At the ωB97X-D3(BJ) level, gaseous Pd(OH)(dmap)⁻ (doublet, anion of: (1-dimethylamino-2-propoxo)(hydroxo)palladium) shows a shortest Pd-O distance (center to ligand) of 2.069 Å, a longest Pd-O distance (center to ligand) of 2.090 Å, a Pd-N distance of 2.303 Å, a smallest N-Pd-O angle of 82 degrees, a largest N-Pd-O angle of 94 degrees and a O-Pd-O angle of 175 degrees.